compound  space group  functional  average first-shell bond length around the I site [Å]
LiSn2I5  C2  DFT (PBEsol)  3.074
CsI6V  C2/m, no. 12  DFT (PBEsol)  2.675
I5InK2  C2, no. 5  hybrid DFT (HSE06)  2.864
CaI3PZn2  Pm, no. 6  DFT (r2SCAN)  2.986
CsI6In2Rb  Cm, no. 8  DFT (PBEsol)  2.787